Compound & Space group & Case & Method & Remark & Result \\
\hline
α-Al2O3 & R-3c & Ir at an interstitial site (Ir_i), charge +1 & r2SCAN meta-GGA & such values missed their lab check, which had only other elements & initial-state ΔBE(Al 2p) vs. defect-free crystal (single atom at r = 3.1 Å from defect center) 0.55 eV \\
wurtzite AlN & P6_3mc & Ge–S defect pair (GeAl–SN), charge 0 & r2SCAN meta-GGA & such values missed their lab check, which had only other elements & initial-state Al 2p ΔBE referenced to the defect-free host (1 atom, distance to defect center 3.0 Å, algebraic minimum over 2 nonequivalent sites at that distance) 0.08 eV; Al 2p BE(defective) − BE(pristine), initial state only, 3-atom mean for the higher-valued of 2 kinds of site at 3.0 Å from the defect centre 0.35 eV; mean initial-state Al 2p binding energy shift of 2 atoms at 3.4 Å from the defect centre, relative to the pristine crystal 0.04 eV; mean initial-state Al 2p binding energy shift of 2 atoms at 3.5 Å from the defect centre, relative to the pristine crystal -0.10 eV \\